According to DFT-r2SCAN, Pd2Ni2Hf3As4 (Pm, No. 6) has an elastic constant (C11) of 197 GPa, an elastic constant (C12) of 104 GPa, an elastic constant (C13) of 94.2 GPa, an elastic constant (C22) of 218 GPa, an elastic constant (C23) of 113 GPa and an elastic constant (C33) of 250 GPa.
At the r²SCAN+rVV10 level, CoMnY2 (R3m, No. 160) shows an elastic constant (C11) of 94.6 GPa, an elastic constant (C12) of 56.8 GPa, an elastic constant (C13) of 28.2 GPa, an elastic constant (C33) of 81.9 GPa, an elastic constant (C44) of 20.3 GPa and an elastic constant (C14) of 6.5 GPa.
At the DFT-r2SCAN level, CoGd2Si2 (C2/m, No. 12) shows an elastic constant (C46) of 4.2 GPa.
At the DFT-r2SCAN level, TmAlSi (Cmcm) shows an elastic constant (C11) of 200 GPa, an elastic constant (C12) of 67.3 GPa, an elastic constant (C13) of 40.5 GPa, an elastic constant (C22) of 179 GPa, an elastic constant (C23) of 40.1 GPa and an elastic constant (C33) of 217 GPa.